reaction Ru(PhEt)(chd)* → Ru(cyclo[CH2CHCHCHCHCH])(PhEt)* + H* on Ru(10-15) precovered with 5.9 O per nm², 1.69 nm² cell, PhEt: ethylbenzene, chd: 1,3-cyclohexadiene by harmonic transition-state theory on RPBE//rev-vdW-DF2 (remark: the layer rearranges into a higher form than its reference, and a lower one may exist; the search may have missed a lower arrangement of the layer; may be too fast, as any rise to the separated fragments isn't counted) -> log10 of the reactive sticking coefficient at 300 °C, neglecting site blocking by the layer -8.5